DFT results

| Crystal | Space group | measured | Theory | Formation energy [eV/atom] |
|---|---|---|---|---|
| (SCl3)(SO3Cl) | P3 | - | r2SCAN+D4 | -0.66 |
| ordered Cs0.6Li0.4Cl | No. 115 | - | r2SCAN+rVV10 | -2.24 |
| LuCrB4 | Cmmm | - | PBEsol | -0.74 |
| mercury selenide (HgSe) | No. 148 | HgSe (α, F-43m): formation enthalpy = -60 kJ/mol, or -0.311 eV/atom (298.15 K, third-law evaluation, gas flow vapour pressure) | r2SCAN+rVV10 | -0.16 |